First-principles data

Crystal  Symmetry  System  Functional  Remark  Ideal biaxial tensile strength σid (first peak in true stress) [GPa]  Biaxial ε_eng at σ_peak [%]  Theoretical strength as a fraction of the biaxial elastic modulus
AlCo  Pm-3m  under equibiaxial tensile strain in the (110) plane, relaxed along the normal  DFT-r2SCAN  not checked against measurements; run without spin, though a magnetic state lies lower at the highest stress  27.0  13.1  0.060